| compound | space group | method | result |
|---|---|---|---|
| CaGdNi2P2 | P63/mmc | r²SCAN | barycentre of the filled part of the P 3p band referenced to the Fermi energy -3.59 eV |
| Ag4Sn3Te8 | R-3m, no. 166 | r²SCAN+rVV10 | L* 65; a* coordinate in CIELAB color space 0.00; b* value -8; colour coordinate C* (CIELAB) 8 |
| HfNb | P21/m | r²SCAN | Im ε_inter at ħω = 0.5 eV 122; Im ε_inter at ħω = 0.75 eV 74; Im ε_inter at ħω = 1 eV 52; Im ε_inter at ħω = 1.25 eV 36; Im ε_inter at ħω = 1.5 eV 26; Im ε_inter at ħω = 2 eV 15 |
| N4Sr4Ti | P-1, no. 2 | r²SCAN | elastic stiffness C44 39.6 GPa; elastic stiffness C55 35.8 GPa; elastic stiffness C66 42.3 GPa; elastic stiffness C14 -6.4 GPa; elastic stiffness C15 9.0 GPa; elastic stiffness C16 -12.0 GPa |
| Cu5TaZn4 | P4/mmm, no. 123 | r²SCAN | average Bader volume of Ta 15.3 Å^3; average Bader volume of Cu 13.0 Å^3; average Bader volume of Zn 12.2 Å^3 |
| CoMgO5P | P-1, no. 2 | r²SCAN+U | m_h at 2° to [001] 0.50 m₀; hole effective mass at 26° from [110] 2.1 m₀; hole effective mass at 2° from [1−10] 10 m₀ |
| H3LiSe2 | C2/m, no. 12 | r²SCAN+rVV10 | number of electrons in occupied 1s states per H atom 0.6; centre of gravity of the occupied H 1s states with respect to the top of the valence band -4.61 eV; number of electrons in occupied 4p states per Se atom 4.6; centre of gravity of the occupied Se 4p states with respect to the top of the valence band -2.12 eV |
| Ga3Mg2Pd2 | C2/m, no. 12 | r²SCAN | average Bader volume of Mg 6.5 Å^3; average Bader volume of Pd 25.0 Å^3; average Bader volume of Ga 18.5 Å^3 |
| Rb2S6Sc2Zr | C2/m, no. 12 | r²SCAN+rVV10 | E above hull 0.0 meV atom⁻¹; atomisation energy per atom 5.15 eV/atom; density ρ 3.20 g/cm3 |
| N14O2Pa9 | P-3, no. 147 | r²SCAN | bulk resistivity times mean free path along the axis where the product is largest 54.3 ×10⁻¹⁶ Ω m² |
| Ge2LaMg4 | P42/mnm, no. 136 | r²SCAN | number of electrons in occupied 5d states per La atom 2.4; barycentre of the filled part of the La 5d band referenced to the Fermi energy -2.16 eV; number of electrons in occupied 4f states per La atom 0.2; barycentre of the filled part of the La 4f band referenced to the Fermi energy -1.59 eV; number of electrons in occupied 4s states per Ge atom 1.6; barycentre of the filled part of the Ge 4s band referenced to the Fermi energy -8.77 eV |
| In2Mg4Sn3 | P-1, no. 2 | r²SCAN | average volume per atom 23.7 Å3/atom |
| Ag2BaBr8Np | P-1, no. 2 | r²SCAN+rVV10 shifted to the HSE06 gap | computed energy difference ΔE (absorption onset minus band gap) 0.05 eV; direct-transition absorption onset at α = 10 × 10⁴ cm⁻¹ 4.62 eV; absorption coefficient at 589 nm from direct transitions 2.4 per μm; photovoltaic efficiency limit of a 0.5 μm film from direct optical transitions 19.6 % |
| Cu2HfScSn2 | P3m1, no. 156 | r²SCAN | unscreened plasma energy of the conduction electrons 2.92 eV; lowest principal unscreened plasma frequency 2.74 eV; lowest-energy plasmon 14.11 eV; absorptance averaged over the solar spectrum in the opaque limit 50 %; visible transmittance T_vis at a film thickness of 10 nm 23 %; hyperbolic bandwidth 0.00 eV |
| Cu3F8Rh | P1, no. 1 | r²SCAN+U | onset of opposite-spin states below the top of the valence band 1.16 eV; opposite-spin CBM relative to the overall CBM 1.25 eV |
| TmAgPb | P-62m | r²SCAN | mean atoms-in-molecules (AIM) charge on Tm 1.56 e; mean atoms-in-molecules (AIM) charge on Ag -0.45 e; mean atoms-in-molecules (AIM) charge on Pb -1.10 e |